Calculated properties

| Formula | Symmetry | Method | DOS within ~0.2 eV of E_F [states/eV per atom] |
|---|---|---|---|
| MoCuZn | P4mm | HISS+SOC | 0.374 |
| IrCuAl2 | Cmme | r²SCAN | 0.072 |